DFT results

Crystal; System; Method; Remark; Result
amorphous In-Zn oxide (In:Zn = 1:1); "O atom (bonded to 3 In and 1 Zn; 2.68 Å from the defect) at interstitial H (charge -1; as a hydroxyl; nearest metals In at 2.6 Å, In at 2.6 Å, Zn at 2.7 Å, In at 2.7 Å and Zn at 2.7 Å)"; DFT-r2SCAN; "such values missed their lab check; a learned potential made the glass; the structure isn't a minimum in HSE06; it may ionize in a larger cell; metals trap two of the electrons, and in HSE06 such forms are almost never as stable as charge +1; includes a lasting rearrangement of the glass"; "C_Q (e²qQ/h) of ¹⁷O -2.41 MHz; asymmetry parameter of the nuclear quadrupole interaction 0.67"
melt-quenched amorphous InGaZnO₄ (quench rate 270 K/ps); "O atom (bonded to 2 Ga and 1 Zn; 3.55 Å from the defect) at interstitial H (charge -1; as H on metal; nearest metals Zn at 1.6 Å, In at 1.9 Å, Zn at 2.9 Å, In at 3.1 Å and Ga at 3.2 Å)"; LAK on r2SCAN geometries; "such values missed their lab check; a learned potential made the glass; usually not the lowest form at this charge; the sign means little, as η is near 1"; C_Q (e²qQ/h) of ¹⁷O -3.46 MHz
In₂O₃ in the amorphous phase; O atom (bonded to 3 In at 2.08 to 2.19 Å), pristine structure from quench run 2; DFT-r2SCAN; "such values missed their lab check; a learned potential made the glass"; "C_Q (e²qQ/h) of ¹⁷O 5.98 MHz; asymmetry parameter of the nuclear quadrupole interaction 0.43"
amorphous indium gallium zinc oxide with an atomic ratio of In:Ga:Zn = 1:2:1; O atom (bonded to 1 In, 1 Ga and 2 Zn at 1.95 to 2.10 Å), pristine structure from quench run 2; r2SCAN with semicore states; "such values missed their lab check; a learned potential made the glass"; C_Q (e²qQ/h) of ¹⁷O 3.95 MHz
amorphous Ga-Zn oxide (Ga:Zn = 1:5); "O atom (bonded to 4 Zn; 3.05 Å from the defect) at an O vacancy (charge +2; the missing O was bonded to 4 Zn; nearest metals Zn at 2.1 Å, Zn at 2.3 Å, Zn at 2.3 Å, Zn at 2.4 Å and Zn at 2.9 Å)"; HSE06 on r2SCAN geometries; "such values missed their lab check; a learned potential made the glass"; C_Q (e²qQ/h) of ¹⁷O 1.74 MHz
amorphous indium gallium zinc oxide with an atomic ratio of In:Ga:Zn = 4:1:1; "O atom (bonded to 2 In and 1 Ga; to 3 In and 1 Ga without the defect; 3.87 Å from the defect) at interstitial H (charge -1; as a hydroxyl; nearest metals In at 2.4 Å, Zn at 2.6 Å, In at 2.8 Å, In at 2.8 Å and In at 3.1 Å)"; DFT-r2SCAN; "such values missed their lab check; a learned potential made the glass; metals trap two of the electrons, and in HSE06 such forms are almost never as stable as charge +1; includes a lasting rearrangement of the glass"; "C_Q (e²qQ/h) of ¹⁷O 5.18 MHz; asymmetry parameter of the nuclear quadrupole interaction 0.63"
amorphous gallium-zinc oxide (1:2 Ga:Zn); "O atom (bonded to 1 Ga and 2 Zn; 3.13 Å from the defect) at interstitial H (charge -1; as H on metal; nearest metals Zn at 1.6 Å, Zn at 1.6 Å, Zn at 2.6 Å, Zn at 2.8 Å and Zn at 3.5 Å)"; HSE06 on r2SCAN geometries; "such values missed their lab check; a learned potential made the glass; usually not the lowest form at this charge; includes a lasting rearrangement of the glass"; C_Q (e²qQ/h) of ¹⁷O 5.02 MHz
amorphous indium gallium zinc oxide with an atomic ratio of In:Ga:Zn = 2:1:2; "O atom (bonded to 2 Ga and 1 Zn; 3.02 Å from the defect) at an O vacancy holding two H (charge 0; as two H on metals; the missing O was bonded to 1 In, 1 Ga and 2 Zn; nearest metals Zn at 2.0 Å, Zn at 2.0 Å, Ga at 2.5 Å, In at 2.8 Å and Zn at 3.1 Å)"; HSE06 on r2SCAN geometries; "such values missed their lab check; a learned potential made the glass; includes a lasting rearrangement of the glass"; C_Q (e²qQ/h) of ¹⁷O 5.98 MHz